First-principles data

crystal, symmetry, system, method, result
orthorhombic CaBa3Se4, "Cmmm, orthorhombic", at 300 K, r2SCAN+rVV10, phononic part of the thermal conductivity for heat flow along the crystallographic a axis 3.5 W/(m·K); lattice contribution to the b-axis thermal conductivity 3.1 W/(m·K); phonon thermal conductivity parallel to c 3.8 W/(m·K)
double perovskite NbInBa2O6, -, holes in the valence band, r2SCAN + SOC, (S²σ/τ)_max at room temperature 35 ×10¹⁰ W/(m K² s); (S²σ/τ)_max at T = 600 K 61 ×10¹⁰ W/(m K² s); (S²σ/τ)_max at T = 900 K 74 ×10¹⁰ W/(m K² s)